| compound | space group | system | functional | remark | result |
|---|---|---|---|---|---|
| cubic boron nitride (BN) | F-43m | Co substituting for B (CoB), net spin 2 μB at charge 0 and 3 μB at charge -1 | HISS | such values missed their lab check | vertical emission energy for radiative capture of an electron by the defect in charge state 0 3.74 eV; vertical photoionization energy for electron emission from charge state -1 4.90 eV; vertical photoluminescence energy for hole capture at charge -1 1.75 eV; optical ionization energy (vertical) for hole detrapping from charge 0 2.92 eV |
| 3C-silicon carbide | F-43m | W substituting for Si (WSi), net spin 0 μB at charge +2 and 1 μB at charge +1 | r2SCAN | such energies were too low in their lab check | vertical emission energy for radiative capture of an electron by the defect in charge state +2 0.61 eV; vertical photoionization energy for electron emission from charge state +1 1.20 eV; vertical photoluminescence energy for hole capture at charge +1 0.52 eV; optical ionization energy (vertical) for hole detrapping from charge +2 1.11 eV |
| diamond cubic Si | Fd-3m | As on Si's site next to interstitial Ni, net spin 0 μB at charge +1 and 1 μB at charge 0 | DD-r2SCAN | the pair isn't bound at some charges; depends on the cell's size; such values missed their lab check | vertical emission energy for radiative capture of an electron by the defect in charge state +1 0.09 eV; vertical photoionization energy for electron emission from charge state 0 0.12 eV; vertical photoluminescence energy for hole capture at charge 0 1.03 eV; optical ionization energy (vertical) for hole detrapping from charge +1 1.06 eV |
| monoclinic HfO2 | P21/c | Lu on Hf's site next to a vacancy of O, on the O site with 3 Hf neighbours at a mean 2.08 Å, net spin 0 μB at charge +1 and 1 μB at charge 0, in a metastable form at charge 0 | HSE06 | the host also self-traps holes; such energies were too low in their lab check | vertical photoluminescence energy for hole capture at charge 0 2.66 eV; optical ionization energy (vertical) for hole detrapping from charge +1 5.28 eV |
| wurtzite gallium nitride | P63mc | vacancy–Be complex (VGa–BeGa), net spin 2 μB at charge +2 and 1 μB at charge +1 | DD-r2SCAN | the same atoms are lower as another defect; such values missed their lab check | vertical emission energy for radiative capture of an electron by the defect in charge state +2 2.09 eV; vertical photoionization energy for electron emission from charge state +1 3.52 eV; vertical photoluminescence energy for hole capture at charge +1 0.17 eV; optical ionization energy (vertical) for hole detrapping from charge +2 1.60 eV |
| ordered Hf0.5Zr0.5O2 | Pc | Rh substituting for Hf (RhHf), net spin 2 μB at charge +1 and 1 μB at charge 0 | HISS | such values missed their lab check | vertical emission energy for radiative capture of an electron by the defect in charge state +1 4.05 eV; vertical photoionization energy for electron emission from charge state 0 6.19 eV |
| bixbyite yttrium oxide | - | Ni substituting for Y (NiY), on the Y site with 6 O neighbours at a mean 2.28 Å, net spin 0 μB at charge +1 and 1 μB at charge 0 | HSE06 | a lower electronic state was found; such energies were too low in their lab check | vertical emission energy for radiative capture of an electron by the defect in charge state +1 3.21 eV |
| c-indium oxide | - | Se substituting for O (SeO), net spin 1 μB at charge +1 and 0 μB at charge 0 | HISS | one charge is never the lowest (negative U); such values missed their lab check | vertical emission energy for radiative capture of an electron by the defect in charge state +1 0.32 eV; vertical photoionization energy for electron emission from charge state 0 2.85 eV |
| zinc-blende InP | F-43m | Bi on In's site, net spin 0 μB at charge +2 and 1 μB at charge +1 | r2SCAN | such energies were too low in their lab check | vertical emission energy for radiative capture of an electron by the defect in charge state +2 0.83 eV; optical ionization energy (vertical) for hole detrapping from charge +2 0.20 eV |
| ZrSiO4 | I41/amd | Al on Si's site, net spin 2 μB at charge +1 and 1 μB at charge 0 | HISS | the same atoms are lower as another defect; such values missed their lab check | vertical emission energy for radiative capture of an electron by the defect in charge state +1 5.21 eV; optical ionization energy (vertical) for hole detrapping from charge +1 2.21 eV |
| α-quartz silica | - | H–vacancy complex (H_i–Vac_O), net spin 1 μB at charge 0 and 0 μB at charge -1, in a metastable form at charge 0 | DD-r2SCAN | one charge is never the lowest (negative U); such values missed their lab check | vertical emission energy for radiative capture of an electron by the defect in charge state 0 0.69 eV; vertical photoionization energy for electron emission from charge state -1 5.94 eV; vertical photoluminescence energy for hole capture at charge -1 4.64 eV; optical ionization energy (vertical) for hole detrapping from charge 0 9.89 eV |
| corundum (alumina) | - | vacancy–C complex (VO–CAl), net spin 0 μB at charge +3 and 1 μB at charge +2, in a metastable form at charge +2 | r2SCAN | it has rearranged away from the named sites; one charge is never the lowest (negative U); an unsure charge correction; such energies were too low in their lab check | vertical emission energy for radiative capture of an electron by the defect in charge state +3 2.35 eV; vertical photoionization energy for electron emission from charge state +2 5.72 eV; vertical photoluminescence energy for hole capture at charge +2 1.43 eV; optical ionization energy (vertical) for hole detrapping from charge +3 4.80 eV |
| β-silicon nitride | - | H–Si complex (H_i–Si_N), on the N site with 3 Si neighbours at a mean 1.73 Å, net spin 0 μB at charge +2 and 1 μB at charge +1, in a metastable form at charge +1 | r2SCAN | one charge is never the lowest (negative U); the pair isn't bound at some charges; such energies were too low in their lab check | vertical emission energy for radiative capture of an electron by the defect in charge state +2 1.71 eV; vertical photoionization energy for electron emission from charge state +1 4.21 eV; vertical photoluminescence energy for hole capture at charge +1 0.78 eV; optical ionization energy (vertical) for hole detrapping from charge +2 3.27 eV |
| hexagonal lanthanum oxide | - | Co substituting for La (CoLa), net spin 4 μB at charge 0 and 3 μB at charge -1 | HISS | such values missed their lab check | vertical emission energy for radiative capture of an electron by the defect in charge state 0 2.19 eV; vertical photoionization energy for electron emission from charge state -1 4.98 eV |
| rutile titanium dioxide | - | vanadium substituting for Ti, net spin 0 μB at charge +1 and 1 μB at charge 0 | DD-r2SCAN | depends on the cell's size; such values missed their lab check | vertical emission energy for radiative capture of an electron by the defect in charge state +1 0.41 eV; vertical photoionization energy for electron emission from charge state 0 2.86 eV |
| wurtzite AlN | P63mc | Sb on N's site, net spin 3 μB at charge +3 and 2 μB at charge +2 | HISS | the spin is unsure; such values missed their lab check | vertical emission energy for radiative capture of an electron by the defect in charge state +3 4.65 eV; vertical photoionization energy for electron emission from charge state +2 6.12 eV; vertical photoluminescence energy for hole capture at charge +2 0.50 eV; optical ionization energy (vertical) for hole detrapping from charge +3 1.97 eV |